bixbyite yttrium oxide, Ca-Zr pair (Ca_Y–Zr_Y), charge -1, spin 1/2, on the Y site with 6 O at a mean 2.28 Å and the Y site with 6 O at a mean 2.28 Å, about C1 symmetry, nucleus: Y with 6 O at 2.24 to 2.39 Å, 3.8 Å from the atom with the most spin by r²SCAN on HSE06 geometries (remark: hardly checked against measurements for such a metal; the orbital term is left out, and may be large; the isotropic part lacks core polarization) → isotropic HFCC of ⁸⁹Y -12.4 MHz, Y-89 axial HFCC b (A∥ = a_iso + 2b) -2.51 MHz
ordered Hf0.5Zr0.5O2 in Pc, Y-H pair (Y_Zr–H_i), polar orthorhombic phase, Hf and Zr in alternate (001) planes, charge +1, spin 1/2, about C1 symmetry, nucleus: Y with 8 O at 2.14 to 3.02 Å and 1 H at 2.74 Å, part of the defect, 2.4 Å from the atom with the most spin by r²SCAN on HSE06 geometries (remark: a lower, rearranged state exists; the isotropic part lacks core polarization) → isotropic HFCC of ⁸⁹Y 1.11 MHz, Y-89 axial HFCC b (A∥ = a_iso + 2b) -0.56 MHz
m-hafnium oxide, S-Y pair (S_O–Y_Hf), charge 0, spin 1/2, on the O site with 3 Hf at a mean 2.08 Å, about C1 symmetry, nucleus: Y with 6 O at 2.16 to 2.32 Å and 1 S at 2.90 Å, part of the defect, 2.9 Å from the atom with the most spin by r²SCAN on HSE06 geometries (remark: this charge is never the stable one; the isotropic part lacks core polarization) → isotropic HFCC of ⁸⁹Y -4.28 MHz, Y-89 axial HFCC b (A∥ = a_iso + 2b) -1.75 MHz
monoclinic zirconia in P2_1/c, Al-Y pair (Al_Zr–Y_Zr), charge -1, spin 1/2, about C1 symmetry, nucleus: Y with 7 O at 2.16 to 2.57 Å, part of the defect, 2.57 Å from the atom with the most spin by PBEsol on HSE06 geometries (remark: this charge is never the stable one; the isotropic part lacks core polarization) → isotropic HFCC of ⁸⁹Y -7.88 MHz, Y-89 axial HFCC b (A∥ = a_iso + 2b) -1.93 MHz
hexagonal La2O3 in P-3m1, Ge on La's site next to Y on La's site, charge 0, spin 1/2, about Cs symmetry, nucleus: Y with 7 O at 2.24 to 2.55 Å, part of the defect, 3.41 Å from the atom with the most spin by HSE06 (remark: this charge is never the stable one; the isotropic part lacks core polarization) → isotropic HFCC of ⁸⁹Y -2.12 MHz, Y-89 axial HFCC b (A∥ = a_iso + 2b) -0.10 MHz
aluminum nitride, Y-H pair (Y_Al–H_i), charge 0, spin 1/2, about Cs symmetry, nucleus: Y with 1 H at 2.15 Å and 5 N at 2.16 to 2.90 Å, part of the defect, 2.15 Å from the atom with the most spin by r²SCAN on HSE06 geometries (remark: this charge is never the stable one; the isotropic part lacks core polarization) → isotropic HFCC of ⁸⁹Y 3.67 MHz, Y-89 axial HFCC b (A∥ = a_iso + 2b) -6.52 MHz